DFT (r2SCAN) predicts that BeRh2SiO6 (P-6m2) has a magnetic moment of 0.00 μB per atom.
DFT (r2SCAN) gives La3Sn (Pm-3m) a magnetic moment of 0.21 μB per atom.
hybrid DFT (HSE06) gives aluminium antimonate (P2/c) a magnetic moment of 0.00 μB per atom.
r²SCAN+rVV10 gives AgNb2O4Br3 (Cmm2) a magnetic moment of 0.00 μB per atom.